Task: estimate the transition-state theory on r²SCAN+rVV10 result for the reaction SiH3Cl → SiH3* + Cl* (opening one of the surface's Si-O bonds) on amorphous SiO2 dried to 1.4 free OH per nm², with strained Si atoms exposed (1.45 nm² cell, gas at 10 Pa) (remark: this method missed its lab check on sticking probabilities; an unconfirmed saddle; one patch of a glass that a learned potential made; the slab has a lower form; with estimated vibrations).
Answer: Arrhenius E_a of the reaction from the adsorbed state at 250 °C 0.30 eV, log₁₀ of the Arrhenius prefactor for the surface reaction starting from the adsorbed state, in s⁻¹, at 250 °C 11.9, lg(k/s⁻¹) for the reaction starting from the adsorbed state, 250 °C 9.0, log10 of the rate constant of the reverse reaction in s⁻¹ at 250 °C 1.7 and base-10 logarithm of the per-site forward rate in s⁻¹ at 250 °C, assuming no reverse reaction 1.3

Q: What does transition-state theory on HSE06-D3(BJ)//r²SCAN+rVV10 give for the reaction N-H* + Ti(NMe2)4 → N-Ti(NMe2)3* + HNMe2 (Ti(NMe2)4 = tetrakis(dimethylamido)titanium) on NH2/NH-terminated amorphous Si3N4 (4.3 NH2/nm², 4.3 NH/nm²) (1.16 nm² cell, gas at 10 Pa) (remark: r2SCAN+rVV10 missed its lab check on sticking probabilities; its edge-sharing tetrahedra may be unusually reactive; one patch of a glass that a learned potential made; the slab has a lower form)?
A: The Arrhenius E_a of the reaction from the adsorbed state at 250 °C is 0.47 eV, the lg(k/s⁻¹) for the reaction starting from the adsorbed state, 250 °C is 5.8, the log10 of the rate constant of the reverse reaction in s⁻¹ at 250 °C is 10.1 and the log10 γ (γ = reaction probability per collision) at 250 °C is -3.5.